First-principles data

Ca₃LuNP₂ (Immm)
functional: hybrid DFT (HSE06)
calculated band gap: 1.16 eV

CoPdNi2Si4 (Pm), +1.5% biaxial strain in the (001) plane
functional: DFT (r2SCAN)
longest Si–neighbour distance in the first coordination sphere: 2.811 Å
perpendicular strain ε⊥ along the (001) normal: -1.312 %

Ti₄C₃ (R-3m)
functional: r2SCAN+rVV10
atomic volume: 11.5 Å³/atom

Sr₄As₂ClBr (P-1), pressurized to 6 GPa
functional: hybrid DFT (HSE06)
unit-cell parameter a: 8.482 Å
b-axis lattice constant: 8.615 Å
lattice constant c: 8.561 Å
mass density: 4.591 g/cm^3
mean nearest-neighbour distance: 2.973 Å
minimum first-shell coordination distance d_min of Br: 3.059 Å

In₇NAs₆ (R3m)
functional: DFT (PBEsol)
formation energy: -0.07 eV per atom

Mn2AlSi (I4/mmm), spins alternating (110) planes
functional: DFT (PBEsol)
atomic volume: 11.5 Å³/atom

AgGaSTe (Ima2), pressurized to 4.5 GPa
functional: HISS+SOC
calculated band gap: 1.54 eV

La₄Pt₂Pd₂As₃P (C2), biaxially strained by +2% in the (001) plane
functional: DFT (r2SCAN)
calculated band gap: 0.00 eV